{"formula": "rhombohedral Bi3AsTe6", "sg": "R3m", "xc": "r²SCAN+rVV10", "vib. free energy (50 K) [meV per atom]": 14, "vib. free energy (100 K) [meV per atom]": 5, "vib. free energy (200 K) [meV per atom]": -30, "vib. free energy (298 K) [meV per atom]": -76, "vib. free energy (600 K) [meV per atom]": -261, "vib. free energy (1000 K) [meV per atom]": -568}
{"formula": "PrBr3", "sg": "P63/m", "xc": "r²SCAN+rVV10", "vib. free energy (50 K) [meV per atom]": 20, "vib. free energy (100 K) [meV per atom]": 14, "vib. free energy (200 K) [meV per atom]": -13, "vib. free energy (298 K) [meV per atom]": -51, "vib. free energy (600 K) [meV per atom]": -213, "vib. free energy (1000 K) [meV per atom]": -487}